Formula, Space group, Theory, Remark, "E_mix (ref. SnHgSe2 and SnCdSe2, both R3m) [meV atom⁻¹]"
Cd3 Hg1 Se8 Sn4, R3m, SCAN0, doubtful: it includes the strain energy of another functional's geometry, 0.737